Computed values

CdCu2S2 (I4/mmm) was studied in r2SCAN, where its mean distance to the nearest neighbour equals 2.507 Å, its lattice constant a equals 3.609 Å, its lattice constant c equals 12.74 Å and its mean distance from the Cd site to its 8 nearest neighbours equals 3.033 Å.

In2AlPSb2 (I-4m2) (in the Ga2AlPSb2 lattice) was studied in PBEsol, where its mean distance to the nearest neighbour equals 2.507 Å and its mean distance from the In site to its 4 nearest neighbours equals 2.571 Å.

RhCuAl2 (P3m1) (in the AgCuAl2 lattice) was studied in PBEsol, where its mean distance to the nearest neighbour equals 2.556 Å and its mean distance from the Rh site to its 12 nearest neighbours equals 2.729 Å.

Within PBEsol, YTl (Pm-3m) (in the MgTl lattice) is found to have a mean distance to the nearest neighbour of 3.133 Å and a mean distance from the Y site to its 8 nearest neighbours of 3.133 Å.

SrHgO2 (R-3m) was studied in PBEsol, where its mean distance to the nearest neighbour equals 2.109 Å, its lattice constant a equals 3.825 Å and its mean distance from the Sr site to its 6 nearest neighbours equals 2.510 Å.

Within r2SCAN, ordered Ta0.5Nb0.5B (P4/mmm) (in the TaNbC2 lattice) is found to have a mean distance to the nearest neighbour of 2.237 Å and a mean distance from the B site to its 6 nearest neighbours of 2.237 Å.

Pt2CuIn (P4/mmm) (in the Pt2CuAl lattice) was studied in r2SCAN, where its mean distance to the nearest neighbour equals 2.644 Å and its mean distance from the In site to its 12 nearest neighbours equals 2.698 Å.

gamma-CuTi-type ZrAg (ε = +3.6% along [110], all other strain components zero) was studied in PBEsol, where its mean distance to the nearest neighbour equals 2.879 Å, its shortest distance from Zr to its first shell of neighbours equals 2.900 Å and its longest distance from Zr to its first shell of neighbours equals 3.509 Å.

Rb2WCl6 (Fm-3m) (in the Cs2WCl6 lattice) was studied in r2SCAN, where its mean distance to the nearest neighbour equals 2.661 Å and its mean distance from the Rb site to its 12 nearest neighbours equals 3.641 Å.

calcium magnesium nitride (CaMg2N2) (P-3m1) ((0001) plane strained biaxially by -2.4%, remaining dimensions unchanged) was studied in PBEsol, where its mean distance to the nearest neighbour equals 2.163 Å, its shortest distance from Ca to its first shell of neighbours equals 2.542 Å and its longest distance from Ca to its first shell of neighbours equals 2.542 Å.

Within r2SCAN, lanthanum dicarbide (LaC2) (I4/mmm) (in the CaC2 lattice) is found to have a mean distance to the nearest neighbour of 1.710 Å and a mean distance from the La site to its 10 nearest neighbours of 2.762 Å.

lead(II) sulfide (PbS) (Fm-3m) (in the PbSe lattice) was studied in PBEsol, where its mean distance to the nearest neighbour equals 3.052 Å and its mean distance from the S site to its 6 nearest neighbours equals 3.052 Å.

Within PBEsol, AuPd2In (P-3m1) (in the AuAg2In lattice) is found to have a mean distance to the nearest neighbour of 2.860 Å and a mean distance from the Pd site to its 12 nearest neighbours of 2.956 Å.

Within r2SCAN, ScYN2 (P4/nmm) (in the ScInN2 lattice) is found to have a mean distance to the nearest neighbour of 2.212 Å and a mean distance from the Y site to its 6 nearest neighbours of 2.325 Å.

Within PBEsol, TaVC2 (P-6m2) (in the TaNbC2 lattice) is found to have a mean distance to the nearest neighbour of 2.234 Å and a mean distance from the V site to its 6 nearest neighbours of 2.211 Å.

AlBNAs (R3m) ((0001) plane strained biaxially by -3%, remaining dimensions unchanged) was studied in PBEsol, where its mean distance to the nearest neighbour equals 1.762 Å, its shortest distance from N to its first shell of neighbours equals 1.567 Å and its longest distance from N to its first shell of neighbours equals 1.567 Å.